transition-state theory on r²SCAN+rVV10 (no better than guessing on published processes) gives the initial uptake of MoOF4 after the inhibitor aniline (100 Pa; a layer with a one-molecule gap in each cell wherever it stays) on clean W(110) vs. a-Si₃N₄ bearing 4.3 NH₂/nm² and 4.3 NH/nm² (precursor pressure of 10 Pa) (remark: this method missed its lab check on sticking probabilities; first steps on ideal surfaces, not a film's selectivity; one patch of a glass that a learned potential made; the slab has a lower form; this approach missed its lab check on selectivity; uptake on W(110) may be too high) a log10 of the W(110)/Si₃N₄ uptake rate ratio at 250 °C of 0.0, a log10 of the W(110)/Si₃N₄ uptake rate ratio at 400 °C of 0.0 and a log10 of the W(110)/Si₃N₄ uptake rate ratio at 550 °C of 0.1.